DFT results

Y:ZrO₂, tetragonal P42/nmc, 6.25% cation-site substitution with 1.56% compensating and 3.12% additional uncompensated O-site vacancies, fully relaxed, single Zr₃₀Y₂O₆₁ SQS
functional: GGA-PBEsol
remark: not checked against measurements
computed band-gap energy (counting any defect levels): 1.0 eV